Formula	Symmetry	System	Theory	Remark	Result
YBi3Se4F4	P3m1	-	r²SCAN+D3(BJ)	-	electron band mass 0.41 m_e
Li2PbGeSe4	I-42m, no. 121	-	M06-SX	-	theoretical energy band gap 2.71 eV
Ti6InGaN2	Fm-3m, no. 225	-	r2SCAN	-	average DOS within approximately ±0.4 eV of the Fermi level 1.076 states/eV per atom; largest normal-mode wavenumber at the simulation cell's Brillouin-zone center 610.3 cm^-1
CsTlCu2Cl4	I222, no. 23	-	HSEsol+SOC	-	theoretical energy band gap 3.57 eV
ScTaO4	C2/c, no. 15	-	r2SCAN	without LO-TO splitting	ω_max(Γ) 822 cm^-1
K3LiO2	Pn-3m, no. 224	-	r2SCAN	-	volume 19.2 Å3/atom
Mg2AgZn2Hg	C2/m	+2.25% biaxial strain in the (001) plane	PET-OMat-S (machine-learned potential)	-	E(ε) − E(0) 5.219 meV atom⁻¹; average in-plane normal stress (+ tensile, − compressive) 1.823 GPa
AlGa4P4Sb	R3m, no. 160	-	PET-MAD-S 1.6 (machine-learned potential)	-	wavenumber of the lowest-lying optical phonon at the Brillouin zone centre (negative if imaginary) 44.63 cm^-1; direction-averaged lattice contribution to the thermal conductivity at 300 K 26.13 W/m·K; 300 K lattice thermal conductivity (LTC) transverse to the c axis 32.98 W/m·K; c-axis phonon thermal conductivity κph at T = 300 K 12.43 W/m·K; mean κ_lat of the monoisotopic crystal at T = 300 K 27.08 W/m·K
Ba2CN2Cl2	C2/m, no. 12	-	r2SCAN	doubtful: two programs disagree under PBEsol	mh* (harmonic average over directions) 5.911 m_e
BaAs2B2O7	R32, no. 155	-	r2SCAN	-	mh* (harmonic average over directions) 1.433 m_e
Sc2InGaN4	P2/m, no. 10	under biaxial strain of +1.6% in the (001) plane	PET-OMAD-S+D3(BJ) (machine-learned potential)	-	volume 11.1 Å3/atom
La6CoO12	R-3, no. 148	-	r2SCAN	-	mass density 6.059 g/cm3; ⟨dNN⟩ 2.162 angstrom; cell length a 10.22 angstrom; c 9.861 angstrom; mean La-site bond distance (CN = 7) 2.490 angstrom